DFT results

r2SCAN+rVV10 predicts that ordered Mg₀.₂Cd₀.₈Se [I-4] has a ρ of 5.17 g/cm^3, a formation energy with respect to competing phases of 6 meV atom⁻¹ and a cohesion energy of 2.93 eV/atom.